Computed values

- tetragonal Mn2CoAgSe4 (I-4): r²SCAN total magnetic moment per atom 0.75 μB/atom
- orthorhombic ZrPaN2 (Pnma): r²SCAN total magnetic moment per atom 0.00 μB/atom